Calculated properties

MACE-MPA-0 (machine-learned potential) predicts that vanadium niobium nitride (VNbN2) (No. 150) has a bulk modulus K of 275 GPa.